Ba2Cl5Hf2Si (space group Immm) | GGA-PBEsol | formation energy per atom: -1.57 eV/atom